Computed values

At the DFT (LDA) level, a neutral Al vacancy in Ba2MgAl2As4 (C2/m) (36-atom cell, from the pure elements) (remark: doubtful: it includes the strain energy of another functional's geometry) shows an energy of formation of 2.0 eV. At the MGGAC level, Hf₂S₃Se (Pm, monoclinic) (remark: doubtful) shows a conduction-band effective mass of 0.62 m₀. At the PET-OMat-S (machine-learned potential) level, CaPd₂InGa (P4/nmm, tetragonal) (remark: without LO-TO splitting) shows a top zone-centre optical mode of 217 cm-1. According to PBEsol+DMFT, Ru incorporated on the Ag sublattice (Ru_Ag) in orthorhombic silver aluminate (1 out of 8) has a maximum PM-phase persistent d-shell moment of 2.779 μB and a largest instantaneous d-shell moment m_inst of 2.829 μB.